Simulation summary

cubic zinc selenide, Li(Zn)–V(Zn) complex, charge -1, atom: Se with 1 Se at 2.43 Å and 2 Zn at 2.49 Å, 1.9 Å from the defect by PBEsol ΔSCF on r2SCAN geometries (remark: such values missed their lab check, which had only other elements; less sure, as charge may have moved towards the hole) => core-level Se 3d binding-energy shift (relative to the perfect crystal) 0.10 eV